First-principles data

mBEEF run on Zr10Ti2PdIn3 (Pmm2, no. 25), two widely spaced dopants finished: mean density of states in a window of roughly ±0.4 eV centred on E_F = 1.063 states/eV per atom
AM05 run on cubic perovskite BaMoO3, Te replacing Mo, x_Te = 25% (remark: doubtful: the cell's symmetry or starting geometry may have kept it from a lower structure) finished: mean density of states in a window of roughly ±0.4 eV centred on E_F = 0.360 states/eV per atom
rev-vdW-DF2 run on Ta3Nb2VC6 (C2/m), neutral Nb vacancy, 36-atom cell finished: mean density of states in a window of roughly ±0.4 eV centred on E_F = 0.348 states/eV per atom
r2SCAN run on Na3TeH (Pm-3m, no. 221), Bi replacing Te, sublattice concentration 1/8 finished: cell spin magnetic moment = 1 μB, maximum site-projected spin moment = 0.496 μB
r2SCAN run on Ta5WCN5 (Pm, no. 6), neutral Ta vacancy defect (site 5 of 5), 24-site supercell finished: mean density of states in a window of roughly ±0.4 eV centred on E_F = 0.235 states/eV per atom
PBEsol run on (010)-oriented Ga2AlNAs2 surface (Cm, no. 8), 7.5-Å-thick slab finished: electron affinity = 3.89 eV
AM05 run on Cu2GeS3 (copper germanium sulfide) (Imm2, no. 44), Te replacing S (next to 2 Cu and 2 Ge), sublattice concentration 1/15 (remark: doubtful: it includes the strain energy of another functional's geometry) finished: ΔE_sub = 0.69 eV
HSE06 run on Ti2Mo2Ru (I4/mmm, no. 139) (remark: doubtful: it includes the strain energy of another functional's geometry) finished: E_f = -0.51 eV/atom